Calculations on tetragonal CaCeAs<sub>2</sub>O<sub>8</sub> (space group I-4m2) with r2SCAN meta-GGA yield a volume of 14 Å³ per atom.
With the Bethe-Salpeter equation (on r2SCAN's bands, from HSE06's gap), we obtain for triclinic Tl<sub>4</sub>Cs<sub>2</sub>SbF<sub>9</sub> (space group P1) (gap: HSE06) a photon energy of the first bright exciton (counted from HSE06's gap) of 3.33 eV.
With r2SCAN+U, we obtain for orthorhombic cobalt oxide (CoO<sub>2</sub>) (space group Pnnm) a bulk modulus of 247 GPa.
Calculations on cubic sodium strontium iron oxide (NaSrFe<sub>2</sub>O<sub>6</sub>) (space group Fm-3m) with r2SCAN meta-GGA yield a net magnetic moment of 0.8 μB per atom.